Computed values

α-cristobalite SiO₂(101) slab with single (Q3) silanols at a coverage of 4.9 nm⁻², C atom (in C5H14OSbSiTe; bonded to 2 H, O and C) of the adsorbed product of the step O-Sb(OEt)2* + Te(SiMe3)2 → O-Sb(OEt)(Te(SiMe3))* + SiMe3(OEt) (earlier: Sb(OEt)3 binds at O-H and loses OEt as EtOH), at a coverage of 0.61/nm² / HSE06 ΔSCF on r2SCAN+rVV10 geometries (remark: not checked against measurements; the product may have lower forms; less sure, as electrons probably drifted into a level that the hole pulls down) / core-level C 1s binding-energy shift (relative to C bonded to 2 H, O and C in gaseous Sb(OEt)3) 0.13 eV
hydroxylated α-Al2O3(0001), with 15.3 bridging OH per nm², C atom (in C4H10AlO4; bonded to 3 H and Al) of the adsorbed product of the step O-AlMe(OiPr)* + O3 → O-AlMe(OCMe2-OOOH)* (earlier: AlMe2(OiPr) monomer binds at O-H and loses Me as CH4), coverage 0.73 per nm² / PBEsol ΔSCF on r2SCAN+rVV10 geometries (remark: not checked against measurements; the product may have lower forms) / C 1s core-level shift (CLS) referenced to C coordinated by 3 H and Al in the free Al(CH3)2(OiPr) molecule -2.25 eV
NH₂/NH-terminated β-Si₃N₄(0001) with 6.0 NH₂ nm⁻² and 6.0 NH nm⁻², C atom (in a molecule with no bond to the surface; bonded to 4 C) of intact adsorbed tBuCOOH, at a coverage of 0.67/nm² / PBEsol ΔSCF on r2SCAN+rVV10 geometries (remark: not checked against measurements) / core-level C 1s binding-energy shift (relative to C bonded to 4 C in gaseous tBuCOOH) -1.78 eV
pristine (1̄11) facet of m-HfO₂, C atom (bonded to 3 H and C; one of 2 alike) of intact adsorbed iPrOH, at a coverage of 0.76/nm² / HSE06 ΔSCF on r2SCAN+rVV10 geometries (remark: not checked against measurements) / carbon 1s binding-energy shift relative to gas-phase (CH3)2CHOH C bonded to 3 H and C, averaged over 2 such atoms -0.27 eV
SiO₂ on the (0001) and (000-1) surfaces of 4H-SiC, C atom (bonded to 1 C at 1.57 Å and 3 Si at 1.92 to 1.94 Å; 1.7 Å from the defect's centre; 5.9 Å into the 4H-SiC from the interface at the C face (000-1) of 4H-SiC) at a Si vacancy (charge +1; spin moment 1 μB; 6.4 Å into the 4H-SiC from the interface at the C face (000-1) of 4H-SiC) in a stack / r2SCAN ΔSCF on HSE06 geometries (remark: atoms' shifts narrowly missed their lab check; one small model of the interface; the mean of any spin-split line; atoms move off their sites) / C 1s BE shift vs. the same atom without the defect 1.10 eV
fully H-covered Si(110) (one terminal H per top Si), C atom (in C5H3F6O2; bonded to 3 F and C; one of 2 alike) of reacted hexafluoroacetylacetone (enol) (turned into C5H3F6O2 (with H from the slab, on Si)), at a coverage of 0.80/nm² / PBEsol ΔSCF on r2SCAN+rVV10 geometries (remark: not checked against measurements; other products may be lower) / C 1s chemical shift relative to C bonded to 3 F and C in gas-phase Hhfac, mean of 2 such atoms -1.95 eV